DFT results

zircon-type YVO4, ion: H, by: interstitial, directions: 1 by a search for hops corrected in HSE06 (with a learned potential, which alone relaxed some or all structures) → HSE06 migration barrier of interstitial H along the lowest-energy path 0.374 eV